First-principles data

Crystal	Method	Minimum distance across the interface d_min [Å]	Interfacial dipole energy [eV]
Fm-3m Rh(100) on F-43m BN(110)	r2SCAN+rVV10	2.09	-0.25